Computed values

compound	system	functional	remark	result
reaction Mo(CH2CHCH2)Cp(CO)2* → Mo(CH2CHCH)Cp(CO)2* + H* on Mo(110) precovered with 4.6 H per nm²	1.75 nm² surface supercell	harmonic transition-state theory on rev-vdW-DF2	this method missed its lab check on clean surfaces' barriers; a bond is so stretched that an adsorbate may be little more than its pieces; an adsorbed state may be short-lived; may be too fast, as any rise to the separated fragments isn't counted	log10 of the forward rate constant in s⁻¹ (200 °C) 8.3; log10 of the forward rate constant in s⁻¹ (300 °C) 9.2; log10 of the forward rate constant in s⁻¹ (400 °C) 9.8
dissociation of adsorbed BH3 into adsorbed BH2 and H on Ru(10-15)	-	harmonic transition-state theory on optB88-vdW//rev-vdW-DF2	the same calculation in rev-vdW-DF2 missed its lab check on barriers	log10 of the forward rate constant in s⁻¹ (200 °C) 12.8; log10 of the forward rate constant in s⁻¹ (300 °C) 12.9; log10 of the forward rate constant in s⁻¹ (400 °C) 12.9; log10 of the backward rate constant in s⁻¹ (300 °C, per site at unit coverages) 8.5; log10 of the reaction probability per collision from the gas (300 °C) 0.0
elementary step CH3CCH3* → CH3CCH2* + H* at the Co/Si-terminated (100) surface of CoSi	-	harmonic transition-state theory on r2SCAN+rVV10//rev-vdW-DF2	the same calculation in rev-vdW-DF2 missed its lab check on barriers; the slab's lower magnetic state isn't used	log10 of the forward rate constant in s⁻¹ (200 °C) 11.1; log10 of the forward rate constant in s⁻¹ (300 °C) 11.5; log10 of the forward rate constant in s⁻¹ (400 °C) 11.8; log10 of the backward rate constant in s⁻¹ (300 °C, per site at unit coverages) 10.1
reaction Al(Me-amd)I2* → AlI2* + Me-amd* on Al-terminated θ-CuAl2(001)	Me-amd: N,N'-dimethylacetamidinate	harmonic transition-state theory on optB88-vdW//rev-vdW-DF2	the same calculation in rev-vdW-DF2 missed its lab check on barriers; only an estimate, as no saddle converged	log10 of the forward rate constant in s⁻¹ (200 °C) 10.4; log10 of the forward rate constant in s⁻¹ (300 °C) 11.1; log10 of the forward rate constant in s⁻¹ (400 °C) 11.5; log10 of the backward rate constant in s⁻¹ (300 °C, per site at unit coverages) 8.5; log10 of the reaction probability per collision from the gas (300 °C) 0.0
surface reaction of acac ligands with adsorbed HCOOH to adsorbed Hacac and HCOO on Rh(211)	Hacac: acetylacetone (enol), acac: acetylacetonate	harmonic transition-state theory on optB88-vdW//rev-vdW-DF2	the same calculation in rev-vdW-DF2 missed its lab check on barriers; the saddle has no imaginary mode on a rigid slab; the barrier may be too low, as DFT didn't follow the whole path; the saddle is mainly another motion than the bond's breaking	log10 of the forward rate constant in s⁻¹ (200 °C, per site at unit coverages) 10.0; log10 of the forward rate constant in s⁻¹ (300 °C, per site at unit coverages) 10.2; log10 of the forward rate constant in s⁻¹ (400 °C, per site at unit coverages) 10.4; log10 of the backward rate constant in s⁻¹ (300 °C, per site at unit coverages) 6.5
surface decomposition of Ir(CH2CHCH2)* to Ir* + CH2CHCH2* over Ir(111)	-	harmonic transition-state theory on rev-vdW-DF2	this method missed its lab check on barriers	log10 of the forward rate constant in s⁻¹ (200 °C) 1.1; log10 of the forward rate constant in s⁻¹ (300 °C) 3.0; log10 of the forward rate constant in s⁻¹ (400 °C) 4.3; log10 of the backward rate constant in s⁻¹ (300 °C, per site at unit coverages) 8.3
CH3C(CH2)CH3(ads) → CH3C(CH)CH3(ads) + H(ads) on Al-terminated Al3Ti(110)	-	harmonic transition-state theory on rev-vdW-DF2	this method missed its lab check on barriers; the surface itself rearranges	log10 of the forward rate constant in s⁻¹ (200 °C) 1.6; log10 of the forward rate constant in s⁻¹ (300 °C) 3.3; log10 of the forward rate constant in s⁻¹ (400 °C) 4.4; log10 of the backward rate constant in s⁻¹ (300 °C, per site at unit coverages) 4.3; log10 of the reaction probability per collision from the gas (300 °C) -8.4
reaction SiH4* + Cl* → SiH3* + HCl* on Mo/Si-terminated tetragonal MoSi2(110)	-	harmonic transition-state theory on rev-vdW-DF2	this method missed its lab check on barriers	log10 of the forward rate constant in s⁻¹ (200 °C, per site at unit coverages) 0.2; log10 of the forward rate constant in s⁻¹ (300 °C, per site at unit coverages) 2.4; log10 of the forward rate constant in s⁻¹ (400 °C, per site at unit coverages) 3.9; log10 of the backward rate constant in s⁻¹ (300 °C, per site at unit coverages) 12.7
surface reaction Ti(NH2)F2* + H* ⟶ Ti(NH2)F* + HF* on the N/Ti-terminated TiN(100) slab	-	harmonic transition-state theory on RPBE//rev-vdW-DF2	freeing the products takes more than this barrier; a reactant or product has no intact minimum	log10 of the forward rate constant in s⁻¹ (200 °C, per site at unit coverages) -4.9; log10 of the forward rate constant in s⁻¹ (300 °C, per site at unit coverages) -1.8; log10 of the forward rate constant in s⁻¹ (400 °C, per site at unit coverages) 0.4
reaction of adsorbed TaNBr3 with adsorbed H to form adsorbed TaNBr2 and HBr on the N-terminated (10-11) surface of ε-TaN	-	harmonic transition-state theory on optB88-vdW//rev-vdW-DF2	the same calculation in rev-vdW-DF2 missed its lab check on barriers; only an estimate, as no saddle converged	log10 of the forward rate constant in s⁻¹ (200 °C, per site at unit coverages) -12.0; log10 of the forward rate constant in s⁻¹ (300 °C, per site at unit coverages) -7.5; log10 of the forward rate constant in s⁻¹ (400 °C, per site at unit coverages) -4.3; log10 of the backward rate constant in s⁻¹ (300 °C, per site at unit coverages) 10.0
the reaction Pt(CH2)(CH3)* → Pt(CH3)* + CH2* on Si-terminated PtSi(011) (axes b < a < c)	-	harmonic transition-state theory on optB88-vdW//rev-vdW-DF2	the same calculation in rev-vdW-DF2 missed its lab check on barriers	log10 of the forward rate constant in s⁻¹ (200 °C) 8.0; log10 of the forward rate constant in s⁻¹ (300 °C) 8.8; log10 of the forward rate constant in s⁻¹ (400 °C) 9.5; log10 of the backward rate constant in s⁻¹ (300 °C, per site at unit coverages) 9.5